Q: What does DFT-r2SCAN give for Ag3Zn2Ga3 (P-1)?
A: The density of states at the Fermi level is 0.28 per eV per atom.

Task: estimate the DFT-r2SCAN result for BaPdAuIn2 intermetallic (P4/nmm, no. 129).
Answer: density of states at the Fermi level 0.44 per eV per atom

Q: What does DFT-r2SCAN give for ordered YPt2Ga0.5Al1.5 (P-4m2, no. 115)?
A: The density of states at the Fermi level is 0.50 per eV per atom.

Task: estimate the DFT-r2SCAN result for calcium cobalt ruthenium carbide (CaCoRuC2) (I-4m2, no. 119).
Answer: density of states at the Fermi level 0.36 per eV per atom